Computed values

1. P diffusion toward the bulk at the Si-terminated ZrSi2(021) surface, axes c < a < b, 1.6 P atoms/nm², from its most stable site on the surface to that up to 2.58 Å deep: BEEF-vdW on rescaled rev-vdW-DF2 geometries (remark: not checked against measurements; the saddle leads to a state with a displaced host atom) overall barrier (without zero-point energy) 4.07 eV
2. Ge(111) with a full layer of H, one on each top Ge atom, etch step (*Ge)SiCl3 + H(g) → *Ge• + SiHCl3(g) (H• breaking the last Si-Ge back bond, from the Si side), 1.25 nm² cell: rev-vdW-DF2//r²SCAN+rVV10 (remark: r2SCAN+rVV10 missed its lab check on barriers; no saddle was found; semilocal DFT tends to lower or remove radicals' barriers) overall barrier (largest rise from any state to a later one, desorption included) 0.28 eV
3. amorphous HfO2 with 6.7 F/nm², ligand transfer F* + SiCl(CH3)3 → Cl* + SiF(CH3)3, which hands Cl to a top Hf atom (originally bonded to 5 F and 1 O), 1.19 nm² cell: HSE06-D3(BJ)//r²SCAN+rVV10 (remark: r2SCAN+rVV10 missed its lab check on barriers; a more strongly bound state lies off this path; one patch of a glass that a learned potential made; the barrier may be largely the molecule's release from another site; the surface is metastable, as it has a lower form) overall barrier (largest rise from any state to a later one, desorption included) 1.12 eV
4. F diffusion away from the bulk at the Si-terminated NiSi2(111) surface, the most weakly bound atom of an adsorbed layer of 5.9 F atoms/nm² (3 per cell), with the others left on the surface, from its most stable site up to 2.58 Å deep to that on the surface: RPBE on rescaled rev-vdW-DF2 geometries (remark: not checked against measurements; a whole plane shifted sideways, so it may depend on the slab's size; the saddle leads to a state with another adatom moved) overall barrier (without zero-point energy) 0.87 eV
5. inward diffusion of N at the Ru(10-10) surface, the most weakly bound atom of an adsorbed layer of 10.1 N atoms/nm² (7 per cell), with the others left on the surface, from its most stable site on the surface to that up to 2.15 Å deep: rev-vdW-DF2 (remark: not checked against measurements; metastable, as a structure with two adatoms bonded lies lower; the saddle leads to a state with another adatom moved) overall barrier (without zero-point energy) 0.90 eV, zero-point correction to the barrier -0.02 eV, rate prefactor (300 °C) 8.1e+12 s⁻¹
6. inward diffusion of F at the Cu(100) surface, the most weakly bound atom of an adsorbed layer of 5.1 F atoms/nm² (3 per cell), with the others left on the surface, from its most stable site on the surface to that 2.15 to 4.3 Å deep: BEEF-vdW on rescaled rev-vdW-DF2 geometries (remark: not checked against measurements; a lower route may have been missed; the saddle leads to a state with another adatom moved) overall barrier (without zero-point energy) 2.84 eV
7. α-quartz SiO2(0001) with 9.7 Q2 silanols (OH groups) per nm², etch step (*O)2Si(OH)2 + HF(g) + NH3(g) → (*O)SiF(OH)2 + *OH + NH3(g) (HF breaking the Si-O back bond, with NH3 as the proton's relay), 1.44 nm² cell: r²SCAN+rVV10 (remark: this method missed its lab check on barriers; a better way to the gas may need less; a lower path may exist) overall barrier (largest rise from any state to a later one, desorption included) 1.86 eV
8. outward diffusion of N at the Al-terminated γ-TiAl(110) surface, indices of the four-atom cell, the most weakly bound atom of an adsorbed layer of 4.4 N atoms/nm² (3 per cell), with the others left on the surface, from its most stable site 2.15 to 5 Å deep to that up to 2.15 Å deep: r²SCAN+rVV10 on rescaled rev-vdW-DF2 geometries (remark: not checked against measurements; the slab may have a lower magnetic state; the shallow and deep sites lie at nearly one depth) overall barrier (without zero-point energy) 2.29 eV
9. C diffusion toward the bulk at the Al-terminated Al3Ti(110) surface, 1.4 C atoms/nm², from its most stable site up to 2.15 Å deep to that 2.15 to 5 Å deep: RPBE on rescaled rev-vdW-DF2 geometries (remark: not checked against measurements; a whole plane shifted sideways, so it may depend on the slab's size) overall barrier (without zero-point energy) 2.07 eV
10. inward diffusion of N at the W(100) surface, 1.2 N atoms/nm², from its most stable site up to 2.15 Å deep to that 2.15 to 4.3 Å deep: BEEF-vdW on rescaled rev-vdW-DF2 geometries (remark: the same calculation in rev-vdW-DF2 missed its lab check) overall barrier (without zero-point energy) 1.33 eV
11. 4H-SiC(0001) with a monolayer of H (one on each outermost Si atom), etch step (*C)3Si• + CCl4(g) → (*C)3SiCl + CCl3(g) (the dangling bond taking Cl from CCl4), 0.98 nm² cell: RPBE//r²SCAN+rVV10 (remark: r2SCAN+rVV10 missed its lab check on barriers; no saddle was found; on the hexagonally stacked one of this polytype's two terraces; semilocal DFT tends to lower or remove radicals' barriers) overall barrier (largest rise from any state to a later one, desorption included) 0.00 eV
12. inward diffusion of N at the Al/Ir-terminated IrAl(110) surface, the most weakly bound atom of an adsorbed layer of 5.9 N atoms/nm² (3 per cell), with the others left on the surface, from its most stable site up to 2.15 Å deep to that 2.15 to 4.3 Å deep: RPBE on rescaled rev-vdW-DF2 geometries (remark: not checked against measurements; the layer reconstructs the surface, and other reconstructions may be lower) overall barrier (without zero-point energy) 2.14 eV
13. amorphous Ta2O5 with 4.7 OH per nm², etch step *Ta + *OH + HF(g) + H2O(g) → *Ta-F + H2O(g) + H2O(g) (HF turning OH into H2O, with H2O as the proton's relay), at a site with one Ta that starts bonded to O at 1.88, O at 1.89, O at 1.90, O at 1.91 and O at 2.05 Å, 1.27 nm² cell: RPBE//r²SCAN+rVV10 (remark: not checked against measurements; a better way to the gas may need less; one patch of a glass that a learned potential made; the saddle may be that of another motion; the surface is metastable, as it has a lower form) overall barrier (largest rise from any state to a later one, desorption included) 0.70 eV
14. (100)-oriented LiF surface, ligand transfer F* + BF2Cl → Cl* + BF3, which hands Cl to a top Li atom (originally bonded to 5 F), 1.18 nm² cell: RPBE//r²SCAN+rVV10 (remark: r2SCAN+rVV10 missed its lab check on barriers; a lower path may exist; the product has a lower form; the saddle may be that of another motion) overall barrier (largest rise from any state to a later one, desorption included) 1.41 eV
15. hydroxylated hexagonal La2O3(0001) (10.0 OH nm⁻²), reaction O-H* + TiCl4 → O-TiCl3* + HCl (first ligand exchange), 1.20 nm² cell: r²SCAN+rVV10 (remark: this method missed its lab check on barriers; other bonds change too; the path ends above the lowest product, and the step's own rise may be far lower; the products lie above the transition state; the saddle covers only part of the step) overall barrier (largest rise from any state to a later one, desorption included) 2.09 eV
16. (100)-oriented HfF4 surface, ligand transfer F* + WCl6 → Cl* + WFCl5, which hands Cl to a top Hf atom (originally bonded to 6 F), 1.52 nm² cell: HSE06-D3(BJ)//r²SCAN+rVV10 (remark: r2SCAN+rVV10 missed its lab check on barriers; a more strongly bound state lies off this path) overall barrier (largest rise from any state to a later one, desorption included) 0.95 eV
17. outward diffusion of N at the stepped Rh(211) surface, 1.4 N atoms/nm², from its most stable site up to 2.15 Å deep to that on the surface: rev-vdW-DF2 (remark: this method missed its lab check) overall barrier (without zero-point energy) 0.20 eV, zero-point correction to the barrier -0.03 eV, rate prefactor (300 °C) 7.9e+12 s⁻¹
18. fluorinated α-Al2O3(0001), with 10.2 F per nm², ligand transfer F* + Al(CH3)3 → CH3* + AlF(CH3)2, which hands CH3 to a top Al atom (originally bonded to 2 O and 2 F; already with 1 CH3 in place of as many F), 1.37 nm² cell: rev-vdW-DF2//r²SCAN+rVV10 (remark: r2SCAN+rVV10 missed its lab check on barriers; a higher saddle may lie on the way; a lower path may exist; a more strongly bound state lies off this path; the ligand ends on another atom; the saddle may be that of another motion; the starting surface has a lower form) overall barrier (largest rise from any state to a later one, desorption included) 0.87 eV
19. ScF3(100) at its sixfold site, ligand transfer F* + Hacac → acac* + HF, which hands acac to a top Sc atom (originally bonded to 6 F), 1.62 nm² cell: r²SCAN+rVV10 (remark: this method missed its lab check on barriers; a higher saddle may lie on the way; a lower path may exist; a more strongly bound state lies off this path; the barrier may be largely the molecule's release from another site; the saddle covers only part of the step) overall barrier (largest rise from any state to a later one, desorption included) 1.03 eV
20. inward diffusion of S at the stepped Mo(321) surface, 1.8 S atoms/nm², from its most stable site on the surface to that 2.15 to 4.3 Å deep: r²SCAN+rVV10 on rescaled rev-vdW-DF2 geometries (remark: not checked against measurements; the saddle leads to a state with a displaced host atom) overall barrier (without zero-point energy) 7.20 eV
21. hydroxylated beta-Ga2O3 (010) surface with 5.8 terminal and 5.8 bridging OH groups per square nanometre, reaction OH* + HCOOH → O2CH* + H2O (surface group's replacement), 1.37 nm² cell: ωB97M-V//r²SCAN+rVV10 (remark: not checked against measurements; no saddle was found; the barrier from the intact adsorbed state is unknown) overall barrier (largest rise from any state to a later one, desorption included) 0.60 eV
22. inward diffusion of C at the ferromagnetic Co(0001) surface, 2.1 C atoms/nm², from its most stable site up to 2.15 Å deep to that 2.15 to 4.3 Å deep: BEEF-vdW on rescaled rev-vdW-DF2 geometries (remark: the same calculation in rev-vdW-DF2 missed its lab check; a lower route may have been missed) overall barrier (without zero-point energy) 1.74 eV